DFT results

Calculations on Si impurity in the Σ17 (410)/[001] symmetrical tilt grain boundary of fcc Cu (segregation site: most open Cu, boundary area per solute atom = 0.79 nm²) with DFT (r2SCAN) (remark: this method missed its lab check) yield a segregation energy relative to a substitutional site in bulk Cu (negative = favorable segregation) of 0.31 eV.